At the DFT (r2SCAN) level, Sc2IrNiPt2 [C2/m] shows a calculated band-gap energy of 0.0 eV. At the hybrid DFT (HSE06) level, the (010) surface plane of Cu2ZnSiSSe3 [Cm] (3.8 Å film) shows a CBM depth below vacuum of 3.2 eV. At the DFT (r2SCAN) level, CoPt2Pd2 [I4/mmm] shows an a of 2.716 Å, a cell length c of 19.47 Å, a ρ of 15.31 g/cm3, an average nearest-neighbor distance of 2.661 Å and a shortest interatomic distance of 2.625 Å. According to DFT (r2SCAN), Al-site Sn (SnAl) in Nb2Cr3Al [R-3m] (1 in 4) has a mean density of states in a window of roughly ±0.4 eV centred on E_F of 0.604 states/eV per atom. At the r2SCAN-L level, ordered Ta0.875Nb0.125C [R-3m] (remark: doubtful: it includes the strain energy of another functional's geometry) shows a ΔE_f of -0.7 eV per atom. At the DFT-PBEsol level, a neutral vacant In site (VIn) (5-fold site) in SrMg2In6 [Immm] (36-atom cell, from the pure elements) (remark: doubtful: a label or description may not fit the structure that was computed) shows a formation energy of 0.6 eV. At the hybrid DFT (HSE06) level, the (11-20) surface plane of MgCd2Hg2Te5 [R3m] (4.6 Å film) shows a calculated lowest direct band-gap energy E_dir of 2.512 eV. According to HSE12, the (010) surface plane of In2AlAs2Sb [Cm] (6.5 Å film) has a CBM depth below vacuum of 4.4 eV. At the hybrid DFT (HSE06) level, SrMg2Ag4 [I4/mmm] (remark: doubtful: it includes the strain energy of another functional's geometry) shows a ΔE_f of -0.2 eV per atom. At the DFT-PBEsol level, Ni substituting for Rh in RhIrAl4 [P4/mmm] (1 in 4) shows a substitution energy E_sub of 0.9 eV. According to SevenNet-0 (machine-learned potential), F-site Cl (ClF) (next to 1 Al) in Na2MgAlF7 [Imma] (1 in 28) has a substitution energy E_sub of 2.4 eV. At the hybrid DFT (HSE06) level, the (11-20) surface of Fe3Co5 [P3m1] (6.1 Å film) (remark: doubtful: the cells may differ in a second way, such as a distortion that only some of them made, so their differences needn't come from the stated change) shows a mean density of states in a window of roughly ±0.2 eV centred on E_F of 0.250 states/eV per atom, a degree of spin polarisation around E_F of -25.84 % and a maximum local spin moment of 3.256 μ_B. At the DFT (r2SCAN) level, ZrNbO4 [C2/m] shows an atomic volume of 14 Å³/atom. According to hybrid DFT (HSE06), a neutral Se-on-S antisite (site 4 of 5) in Mg2Pb5S5Se2 [Cm] (42-atom cell) has a calculated max. energy gap near E_F of 0.583 eV and a calculated energy of the lowest unoccupied state relative to the highest occupied state of 0.583 eV. At the MS1 level, Sb substituting for Se in a sheet of Ga4TeSeS2 (1 in 4) shows a calculated max. energy gap near E_F of 1.363 eV and a calculated energy of the lowest unoccupied state relative to the highest occupied state of 0.343 eV. At the mBEEF level, a (11-20) film of PdSnSe2 (about 8 Å thick (on the ordered crystal's own axes), with Pb for the outermost Sn) shows a mean density of states in a window of roughly ±0.2 eV centred on E_F of 0.610 states/eV per atom. According to PET-OMat-S (machine-learned potential), ZrNiGe [Pnma] has a ΔE_f of -0.8 eV per atom. At the SevenNet-l3i5 (machine-learned potential) level, Ru-site Re (ReRu) in layered perovskite Sr2RuO4 [I4/mmm] (1 in 5) shows a substitution energy E_sub of -2.0 eV. According to PET-OMat-S (machine-learned potential), Cs2CdSbH [P21/m] has a ΔE_f of -0.3 eV per atom. According to r2SCAN+D3(BJ), a neutral vacant Al site (VAl) (site 2 of 4) in Ga4Al4Se7S [P3m1] (48-atom cell) (remark: doubtful: the moment doesn't fit the electron count, so bands are partly filled on this k-mesh) has a net spin magnetisation per cell of 0.625 μ_B and a maximum local spin moment of 0.040 μ_B. According to r2SCAN+D3(BJ), Bi substituting for Se (site 1 of 2) in epsilon-InSe [P-6m2] (1 in 16) (remark: doubtful) has a net spin magnetisation per cell of 0.333 μ_B and a maximum local spin moment of 0.033 μ_B. At the hybrid DFT (HSE06) level, the (010) surface plane of Ni3AgSn3 [Cm] (4.1 Å film) shows a mean density of states in a window of roughly ±0.2 eV centred on E_F of 0.468 states/eV per atom. At the r2SCAN+SOC level, a sheet of PdZrWSe6 (remark: doubtful) shows a WF of 5.6 eV. According to hybrid DFT (HSE06), the (010) surface plane of V4Ni2P3 [Amm2] (15.7 Å film) has a WF of 4.1 eV. At the optB88-vdW level, Sn-site Ga (GaSn) in Cu2CdSnS2Se2 [C2] (1 in 4) (remark: doubtful: it includes the strain energy of another functional's geometry) shows a substitution energy E_sub of -0.6 eV. According to r2SCAN+rVV10, Ag-site Fe (FeAg) in wurtz-stannite Ag2CdGeS4 (1 in 8) (remark: doubtful: it includes the strain energy of another functional's geometry) has a substitution energy E_sub of 0.3 eV. At the SevenNet-l3i5+D3(BJ) (machine-learned potential) level, Cd-site Hg (HgCd) (next to 2 S and 2 Se) in Cd3ZnS3Se [Amm2] (1 in 12) shows a substitution energy E_sub of 0.9 eV. At the PET-OMat-S (machine-learned potential) level, MgCdZnS3 [Imm2] shows a Voigt–Reuss–Hill shear modulus of 22.75 GPa, a VRH-averaged elastic modulus E of 60.39 GPa, a ν_VRH of 0.327, a longitudinal wave velocity of the polycrystalline aggregate of 4.975 km s⁻¹, a polycrystalline transverse sound velocity of 2.521 km s⁻¹ and a θ_D^el of 295.6 K. According to hybrid DFT (HSE06), a (110) film of Nb4Mo (about 10 Å thick ({310} on the underlying cubic axes), with Ta for the outermost Nb) has a calculated band-gap energy of 0.0 eV. According to DFT (r2SCAN), a (10-10) thin film of CrIr5 (about 12 Å thick ({11-20} on the underlying hexagonal axes), with Ni for the outermost Ir) has a degree of spin polarisation around E_F of 12.62 % and a maximum local spin moment of 2.752 μ_B. At the DFT (r2SCAN) level, I substituting for Te in TlSe-type InGaTe2 [I4/mcm] (1 in 16) shows an a of 8.653 Å, a cell length c of 6.730 Å, an average distance from the dopant site to its 2 nearest neighbors of 2.789 Å and a per-atom volume change ΔV/V_0 of 1.722 %. At the DFT (LDA) level, Sn substituting for Co in TaCo2Al [Fm-3m] (1 in 16) shows a mean density of states in a window of roughly ±0.4 eV centred on E_F of 0.808 states/eV per atom, a degree of spin polarisation around E_F of -13.81 %, a net spin magnetisation per cell of 10.3 μ_B and a maximum local spin moment of 0.716 μ_B.